4H-silicon carbide, point defect Cr_Si, 4H polytype, charge 0, spin 1, on the quasi-cubic site of Si, about C3v symmetry, nucleus: Cr with 4 C at 1.94 to 1.97 Å, part of the defect and with the most spin by HSE (remark: transition-metal guests' couplings missed their lab check; the orbital term is left out, and may be large) → weakest principal component of the chromium-53 hyperfine interaction 13.9 MHz, second-strongest principal component of the chromium-53 hyperfine interaction 17.7 MHz, strongest principal component of the chromium-53 hyperfine interaction 17.7 MHz, core-polarisation term in a_iso(⁵³Cr) 61.7 MHz
diamond cubic silicon (space group Fd3̄m), Crᵢ–Al_Si complex, charge 0, spin 5/2, about C3v symmetry, nucleus: Cr with 9 Si at 2.50 to 2.77 Å and 1 Al at 2.51 Å, part of the defect and with the most spin by HSE (remark: transition-metal guests' couplings missed their lab check; the orbital term is left out, and may be large) → weakest principal component of the chromium-53 hyperfine interaction 17.5 MHz, second-strongest principal component of the chromium-53 hyperfine interaction 17.6 MHz, strongest principal component of the chromium-53 hyperfine interaction 17.6 MHz, core-polarisation term in a_iso(⁵³Cr) 42.6 MHz